At the r2SCAN level, K24Mo11O45 (P1, #1) shows a magnetic moment of 0.00 Bohr magnetons per atom.

At the r2SCAN level, ZnSc3GaAl2O10 (P21/c, #14) shows a heat of formation of -3.17 eV per atom.

According to r2SCAN, InGeO3 (P-31m, #162) has a crystal density of 5.35 g/cm3, a decomposition energy ΔEd (compound minus competing phases) of 84 meV/atom and a cohesive energy of 4.60 eV per atom.

At the r²SCAN+rVV10 level, RbNbSe2 (P63/mmc, #194) shows a volume per atom of 23.7 Å3/atom.

According to r2SCAN, MgHf3N4 (Pm-3m, #221) has an area-weighted mean surface energy from the Wulff construction of 1.61 J m⁻², a Wulff area fraction of the main facet family of 100 %, a flatness of the Wulff construction of 1, an equilibrium crystal shape (ECS) elongation of 1, an equilibrium morphology sphericity of 0.81 and an E_f of a 5 nm nanoparticle of -1.657 eV per atom.

According to r²SCAN+rVV10, CaSb3S3Br5 (Pm, #6) has a magnetic moment of 0.00 Bohr magnetons per atom.

At the r2SCAN level, Ni20Zn2GaB6 (Fm-3m, #225) shows a crystal density of 8.51 g/cm3, a decomposition energy ΔEd (compound minus competing phases) of 4 meV/atom, a cohesive energy of 4.97 eV per atom and a DOS(EF) of 0.29 per eV per atom.

At the r²SCAN+rVV10 level, Ca5LaNi9 (P31m) shows a heat of formation of -0.09 eV per atom.

At the r²SCAN+rVV10 level, CuCrO4 (Pnma, #62) shows a largest atom-resolved magnetic moment of 0.60 μ_B, a μ_0M_s of 0.00 T and an energy by which FM order is favored over the best competing order of -45 meV per magnetic atom.

According to HSE06, as a correction to r²SCAN, a (010)-oriented Pb8Zr5Ti3O24 surface (Pm, #6) (remark: from the mean of two faces 0.4 eV apart; a learned potential puts a cut that couldn't be used 0.09 J/m² lower) has an electron affinity (EA) from the HSE06 hybrid functional of 2.21 eV and an ionization energy of the lowest-energy surface (HSE06) of 5.82 eV.

According to HSE06, Ba3Si4Se (I4/mcm, #140) has a calculated min. direct gap of 1.21 eV and a calculated Eg (with SOC) of 1.21 eV.

According to r2SCAN, Na15AuMo8O32 (C2/m, #12) has a crystal density of 4.00 g/cm3, a decomposition energy ΔEd (compound minus competing phases) of 26 meV/atom and a cohesive energy of 4.93 eV per atom.

At the r²SCAN+rVV10 level, NaFe2SbO4(SO4)2 (P-1, #2) shows a modulus of rigidity of 31 GPa and an E-modulus of 77 GPa.

At the r2SCAN level, a (001)-oriented MnFe4Co2Al surface (Pmma, #51) shows a surface formation energy of 1.38 J m⁻².

According to r²SCAN+U, tetragonal spinel NiCr2O4 has a calculated band gap Eg of 1.91 eV. Measurements on NiCr2O4 (spinel, Fd-3m) find an optical gap of 1.8 eV (ceramic, 298 K, UV-Vis absorption).

According to HSE06 with spin-orbit coupling where it matters, at 300 K, Mg2ZnBeTe4 (Pm) has a HSE06 hole DOS mass of 0.95 m_0.

At the r2SCAN level, the (100) surface of ZnTeO4 (P4/m) shows an ionization energy of 7.65 eV.

At the r2SCAN level, a (131)-oriented CaZr2O4 surface (Cmcm, #63) shows a surface formation energy of 1.09 J m⁻².

At the r2SCAN level, a (100)-oriented La2Si2O7 surface (C2/m, #12) shows a surface formation energy of 0.89 J m⁻².

At the r²SCANh level, Sr7NiSn8O24 (Pm) shows a heat of formation of -2.33 eV per atom.

At the r²SCAN+rVV10 level, a (105)-oriented PdAg2 surface (I4/mmm, #139) shows a surface formation energy of 1.49 J m⁻².

At the r2SCAN level, YNi4Ge (P6222) shows a heat of formation of -0.46 eV per atom.

At the r2SCAN level, W4BeB4 (C2/m) shows a volume per atom of 10.1 Å3/atom.

At the diffusion Monte Carlo on cohesion (with LDA's fixed nodes) level, RbGaH3 (P21/c, #14) shows a DMC atomization energy per atom of 2.40 eV per atom.

At the HSE06 level, WB2S4 (P-6m2, #187) shows a calculated band gap Eg of 2.47 eV.

According to r2SCAN, Mo3Fe3GeP2 (P-62m, #189) has a heat of formation of -0.27 eV per atom.

According to the study of a defect (r²SCAN, against HSE06's band edges), a Cu interstitial defect in tetragonal ZrO2 has a formation energy of the defect with the Fermi level at mid-gap, under growth conditions that favour it of 2.88 eV and a Cu_i formation energy (EF at midgap, elemental Cu reference) of 2.88 eV.

At the r2SCAN level, CrRe2N2 (Pbcm, #57) shows a largest atom-resolved magnetic moment of 2.36 μ_B, a μ_0M_s of 0.00 T, a Fermi-level spin polarization magnitude of 0.00 % and an energy by which FM order is favored over the best competing order of -308 meV per magnetic atom.

According to r2SCAN, LuScPd (C2/m, #12) has a calculated band gap Eg of 0.00 eV.

At the r²SCAN+U+rVV10 level, a (110)-oriented Li2Mo2O7 surface (P-1, #2) shows a surface formation energy of 0.50 J m⁻².

According to HSE06, Mn2Si (C2/m, #12) has a calculated band gap Eg of 0.00 eV.

According to r2SCAN, a (100)-oriented Rb3PbLa4Ta5O21 surface (P21/m, #11) has a surface formation energy of 0.28 J m⁻².